1. trigonal SnSeTe [P3m1, #156], (0001) plane strained biaxially by -1%: PBE+D3(BJ) (remark: doubtful) lattice parameter c 5.592 angstrom, longest Te bond length in the first coordination shell 3.234 angstrom, strain perpendicular to the (0001) plane 1.785 %
2. tetragonal Al2MnNi [P4/mmm, #123], (100) plane strained biaxially by -4.5%: DFT-PBE lattice parameter c 6.130 angstrom, density 5.759 g/cc, nearest-neighbor distance averaged over all atoms 2.491 angstrom, min. Mn–1NN distance 2.555 angstrom, longest Mn bond length in the first coordination shell 2.947 angstrom, strain perpendicular to the (100) plane 5.191 %
3. hexagonal AgIn [P-6m2, #187], under uniaxial strain of +2% in the [11-20] direction: DFT-PBEsol lattice parameter c 4.499 angstrom, density 9.223 g/cc, nearest-neighbor distance averaged over all atoms 2.907 angstrom, min. In–1NN distance 2.907 angstrom, longest In bond length in the first coordination shell 3.255 angstrom, strain averaged over the two transverse directions -0.694 %
4. rhombohedral GaAlAsSb [R3m, #160], (10-10) plane strained biaxially by +1%: DFT-PBEsol lattice parameter c 20.70 angstrom, density 4.665 g/cc, nearest-neighbor distance averaged over all atoms 2.524 angstrom, min. As–1NN distance 2.487 angstrom, longest As bond length in the first coordination shell 2.533 angstrom, strain perpendicular to the (10-10) plane -0.636 %
5. tetragonal LiBiO2 [P4mm, #99], (100) plane strained biaxially by +3%: PBE+D3(BJ) lattice parameter c 3.658 angstrom, density 7.301 g/cc, nearest-neighbor distance averaged over all atoms 2.041 angstrom, min. Li–1NN distance 1.949 angstrom, longest Li bond length in the first coordination shell 2.036 angstrom, strain perpendicular to the (100) plane -3.575 %
6. hexagonal CrVAs2Cl2 [P-6m2, #187], under uniaxial strain of +1% in the [11-20] direction: rev-vdW-DF2 lattice parameter c 26.35 angstrom, density 4.990 g/cc, nearest-neighbor distance averaged over all atoms 2.423 angstrom, min. Cl–1NN distance 2.303 angstrom, longest Cl bond length in the first coordination shell 2.393 angstrom, strain averaged over the two transverse directions -0.336 %
7. tetragonal NaCa2LaTi4O12 [P-42m, #111], (100) plane strained biaxially by -0.8%: DFT-PBE lattice parameter c 7.786 angstrom, density 4.514 g/cc, nearest-neighbor distance averaged over all atoms 2.054 angstrom, min. La–1NN distance 2.468 angstrom, longest La bond length in the first coordination shell 2.737 angstrom, strain perpendicular to the (100) plane 0.599 %
8. tetragonal Ti2CN [P4/mmm, #123], under uniaxial strain of +0.8% in the [100] direction: DFT-PBEsol lattice parameter c 4.244 angstrom, density 5.251 g/cc, nearest-neighbor distance averaged over all atoms 2.122 angstrom, min. Ti–1NN distance 2.122 angstrom, longest Ti bond length in the first coordination shell 2.130 angstrom, strain averaged over the two transverse directions -0.164 %